Calculated properties

We ran r2SCAN+rVV10 on KCr2Te4 in P21/m and found that its bulk elastic modulus is 27 GPa.
When InSn2Sb in R3m is calculated with r2SCAN+rVV10, the bulk elastic modulus is 45 GPa.